the reaction Cu(hfac)(vtms)(g) + 3/2 [Al(N(CH3)2)3]2(g) + 7/2 H2(g) → CuAl2(s) + Al(N(CH3)2)2(hfac)(g) + vtms(g) + 7 HN(CH3)2(g), hfac: hexafluoroacetylacetonate, vtms: vinyltrimethylsilane, SiC5H12 by optB88-vdW//rev-vdW-DF2 (remark: this method missed its lab check, putting depositions too far uphill) → electronic energy change of the reaction, ΔE 2.95 eV, reaction Gibbs energy at 200 °C with all gaseous species at partial pressures of 1 bar 0.19 eV, reaction Gibbs energy at 300 °C with all gaseous species at partial pressures of 1 bar -0.48 eV, reaction Gibbs energy at 400 °C with all gaseous species at partial pressures of 1 bar -1.12 eV
the reaction SiBrI2* → SiI2* + Br* on Si-terminated C49-TiSi2(021) (axes a < c < b) by harmonic transition-state theory on RPBE//rev-vdW-DF2 (remark: an adsorbate has partly split; the barrier may be far too high, as the path may not begin at the reactant's lowest pose; an earlier saddle may be higher) → base-10 logarithm of the per-site reverse rate constant in s⁻¹ at 300 °C and unit coverages 4.4